DFT results

Q: What does HSE06+D3(BJ) give for V2SeS3H2 in Pm, No. 6 (remark: doubtful: it includes the strain energy of another functional's geometry)?
A: The formation energy referenced to the R3m phases of VSe2H and VS2H is -0.327 meV per atom.